[HSE06 on r2SCAN geometries] gallium zinc oxide (amorphous, 1 Ga per 1 Zn), O atom (bonded to 2 Ga and 1 Zn; 2.93 Å from the defect) at an O vacancy holding two H (charge +2; as one H on metal and a hydroxyl; the missing O was bonded to 2 Ga and 1 Zn; nearest metals Ga at 1.8 Å, Zn at 2.2 Å, Ga at 2.9 Å, Zn at 3.1 Å and Ga at 3.2 Å) (remark: such values missed their lab check; a learned potential made the glass): NQCC C_Q for ¹⁷O = 5.16 MHz